First-principles data

DFT (PBE) predicts that a neutral Li interstitial in Mg3CdS4 (Pm-3m) (32-atom cell, from the pure elements) (remark: doubtful) has an energy of formation of 0.49 eV.
PW91 gives a neutral vacant B site (Va(B)) in BP (boron monophosphide) (Imm2) (under -1.2% of biaxial strain in the (110) plane, 32-atom cell, B-rich) (remark: doubtful: it includes the strain energy of another functional's geometry) an energy of formation of 3.90 eV.
PET-MAD-S 1.6 (machine-learned potential) gives a neutral vacant N site (Va(N)) (site 2 of 2) in Ti₅CN₄ (R3̄m) (40-atom cell, from the pure elements) an energy of formation of 2.69 eV.
DFT (PBE) predicts that a neutral vacant Se site (Va(Se)) in NbSe₂ (niobium(IV) selenide) (P6₃/mmc) (24-atom cell, Nb-rich) (remark: doubtful: it includes the strain energy of another functional's geometry) has an energy of formation of 0.74 eV.